Computed values

Crystal  Symmetry  System  Functional  Result
AlIn$_3$O$_4$ (aluminum indium oxide)  Amm2  -  SG4  bulk elastic modulus 95 GPa
NaClF2  R-3m  (10-10) surface, 5.4 Å film  DFT-PBEsol  ionization energy 6.28 eV
B2 InRh  -  substitutional nickel impurity at the rhodium site, 12.5% Ni substitution  DFT-PBEsol  N(E) within ~0.4 eV of E$_F$ 0.530 states/eV per atom
BaAg$_2$O$_2$ (barium silver oxide)  I4$_1$/amd  -  AM05  volume per atom 18.3 Å3/atom